DFT results

compound	symmetry	system	theory	result
Ni3Si7P10	Cm	temperature: 800	PET-MAD	mean linear thermal expansion coefficient from 300 to 800 K by molecular dynamics with a universal interatomic potential 6.0 10⁻⁶/K; thermal expansion anisotropy (max − min over the cell axes) from 300 K to 800 K in MD with a universal interatomic potential 1.2 10⁻⁶/K
GaAl7	P4/mmm	temperature: 800	PET-MAD	mean linear thermal expansion coefficient from 300 to 800 K by molecular dynamics with a universal interatomic potential 30.2 10⁻⁶/K; thermal expansion anisotropy (max − min over the cell axes) from 300 K to 800 K in MD with a universal interatomic potential 3.5 10⁻⁶/K
Ca2Pd3PtAs3	Imm2	temperature: 800	PET-MAD	mean linear thermal expansion coefficient from 300 to 800 K by molecular dynamics with a universal interatomic potential 14.9 10⁻⁶/K
RbK2InP2	Ibam	temperature: 800	PET-MAD, by classical dynamics	mean linear thermal expansion coefficient from 300 to 800 K by molecular dynamics with a universal interatomic potential 25.2 10⁻⁶/K